Computed values

DD-PBE0 + transition-state theory with r2SCAN prefactors predicts that hydrogen interstitial (H_i) in a-In-Ga-Zn-O with In:Ga:Zn = 2:2:1 (168-atom sample no. 7) (remark: a learned potential made the glass; the activation energy is too high, to judge by measurements) has an Ea from an Arrhenius fit of the defect diffusivity over 100–400 °C, charge state +1 of 1.21 eV and a log₁₀(D₀ / cm² s⁻¹) for charge state +1, 100–400 °C of -1.4. HISS + transition-state theory with r2SCAN prefactors gives oxygen vacancy in amorphous indium–gallium–zinc oxide (In:Ga:Zn atomic ratio 3:1:2) (mean over samples) (remark: a learned potential made the glass; not checked against measurements) an Ea from an Arrhenius fit of the defect diffusivity over 100–400 °C, charge state +2 of 1.59 eV.